Q: What does HSE06 give for the point defect La_Ti in rhombohedral BaTiO3?
A: The distance from the La atom to its nearest neighbour, O (charge +1) is 2.25 Å and the displacement of the La atom from the lattice site (charge +1) is 0.23 Å.